ferroelectric orthorhombic hafnium oxide, C on the Hf site
functional: HSE06
remark: the carriers may be the host's own; a charge may not be stable; the host's gap may be too narrow
transition level ε(0/2+) measured from the VBM: 0.92 eV
transition level ε(0/2+) measured down from the CBM: 5.16 eV

monoclinic zirconia (P2_1/c), Mo interstitial
functional: HSE06
remark: a lower state may be missing; less sure for a partly filled d or f shell; a charge may not be stable; the host's gap may be too narrow; this method missed its lab check
transition level ε(4+/5+) measured from the VBM: 1.72 eV
transition level ε(4+/5+) measured down from the CBM: 3.54 eV
transition level ε(3+/4+) measured from the VBM: 1.88 eV
transition level ε(3+/4+) measured down from the CBM: 3.38 eV

cubic Y2O3 (Ia-3), F on O's site, in its lowest form at each charge
functional: r²SCAN
remark: not checked against measurements
transition level ε(−/+) measured from the VBM: 4.31 eV
pressure coefficient of the energy separation from the VBM up to the (+1/-1) level: 16 meV/GPa
pressure coefficient of the energy separation from the (+1/-1) level up to the CBM: 11 meV/GPa

zinc blende gallium arsenide (F-43m), Sn on the Ga site
functional: r²SCAN with HSE06 band edges + a hydrogenic model with r²SCAN's band mass
remark: spin-orbit coupling matters here, and is left out; this method missed its lab check
transition level ε(0/+) measured from the VBM: 1.35 eV
transition level ε(0/+) measured down from the CBM: 0.01 eV
observed: GaAs (F-43m): defect level below the conduction band = 0.006 eV (for Sn, simple donor); GaAs (zincblende, F-43m): defect level below the conduction band = 0.006 eV (for Sn, donor)

Si_B defect in a freestanding h-BN monolayer
functional: r²SCAN+rVV10+SOC
remark: such values missed their lab check
transition level ε(0/+) measured from the VBM: 1.05 eV
vacuum-aligned ε(+1/0): -4.99 eV
transition level ε(−/0) measured from the VBM: 3.90 eV
vacuum-aligned ε(0/-1): -2.14 eV

HfZrO4 (P-1), interstitial N, an ordered alloy
functional: G0W0@r²SCAN + r²SCAN relaxation energies
remark: a lower state may be missing; the host's gap may be too narrow; not converged with the cell's size; not checked against measurements
transition level ε(2+/3+) measured from the VBM: 0.86 eV
transition level ε(+/2+) measured from the VBM: 1.79 eV

zinc blende SiGe, B–vacancy complex (B_Ge–V_Si), ordered alloy, total magnetic moment 1 μB for q = 0 and 2 μB for q = -1
functional: HISS
remark: the spin is unsure; this method missed its lab check
transition level ε(−/0) measured from the VBM: 0.57 eV
transition level ε(−/0) measured down from the CBM: 0.78 eV

cubic scandium oxide, S on the O site
functional: G0W0@r²SCAN + r²SCAN relaxation energies
remark: the host's gap may be too narrow; not converged with the cell's size; not checked against measurements
transition level ε(0/2+) measured from the VBM: 2.12 eV

Nb on W's site beside N on Se's site in free-standing monolayer 2H-WSe2
functional: rev-vdW-DF2
remark: such values missed their lab check
transition level ε(−/0) measured from the VBM: 0.67 eV
transition level ε(−/0) measured down from the CBM: 0.93 eV
vacuum-aligned ε(0/-1): -4.65 eV
transition level ε(2−/−) measured from the VBM: 1.60 eV
transition level ε(2−/−) measured down from the CBM: 0.00 eV
vacuum-aligned ε(-1/-2): -3.71 eV

Si2ON2 (disilicon dinitride oxide) (Cmc2_1), Fe on the Si site
functional: DD-RSH-CAM
remark: less sure for a partly filled d or f shell; a charge may not be stable; the carriers may be the host's own; the host's gap may be too wide; this method missed its lab check
transition level ε(4−/2−) measured from the VBM: 8.04 eV
transition level ε(4−/2−) measured down from the CBM: 0.07 eV

wurtzite gallium nitride, Os on the Ga site, spin-polarized, total moment 1 μB at charge state +2 and 0 μB at charge state +1
functional: r²SCAN
remark: this method missed its lab check
transition level ε(+/2+) measured from the VBM: 0.64 eV
transition level ε(+/2+) measured down from the CBM: 1.73 eV

N on S's site beside N on S's site in the same plane in free-standing monolayer 2H-WS2
functional: rev-vdW-DF2
remark: such values missed their lab check
transition level ε(2−/−) measured from the VBM: 1.97 eV
transition level ε(2−/−) measured down from the CBM: -0.11 eV
vacuum-aligned ε(-1/-2): -3.95 eV

4H-silicon carbide, Si interstitial, μ_tot(q = +4) = 0 μB, μ_tot(q = +3) = 1 μB, q = +4 in a metastable atomic configuration
functional: r²SCAN
remark: one charge is never the lowest (negative U); one charge would lose its carrier to a band; this method missed its lab check
transition level ε(3+/4+) measured from the VBM: -0.35 eV
transition level ε(3+/4+) measured down from the CBM: 2.96 eV

hafnon (hafnium silicate), P on the Si site, spin-polarized, total moment 0 μB at charge state +1 and 1 μB at charge state 0
functional: r²SCAN
remark: one charge is never the lowest (negative U); this method missed its lab check
transition level ε(0/+) measured from the VBM: 5.70 eV
transition level ε(0/+) measured down from the CBM: 0.29 eV

alpha-alumina, Ca on the Al site, lowest-energy configuration for each charge state
functional: DD-r²SCAN
remark: not checked against measurements
transition level ε(0/+) measured from the VBM: 1.57 eV
pressure coefficient of the energy separation from the VBM up to the (+1/0) level: -5 meV/GPa
pressure coefficient of the energy separation from the (+1/0) level up to the CBM: 55 meV/GPa

ZB indium arsenide, Si interstitial
functional: r²SCAN+rVV10 with HSE06 band edges + a hydrogenic model with r²SCAN's band mass
remark: a lower state may be missing; spin-orbit coupling matters here, and is left out; this method missed its lab check
transition level ε(+/2+) measured from the VBM: 0.41 eV
transition level ε(+/2+) measured down from the CBM: 0.01 eV
transition level ε(0/+) measured from the VBM: 0.42 eV
transition level ε(0/+) measured down from the CBM: 0.00 eV